Simulation summary

formula; space group; case; method; Δr(O, nearest ideal Ni site) [Å]
Ni2Al3; P-3m1; interstitial O, having pushed one Ni off its site; r2SCAN; 1.36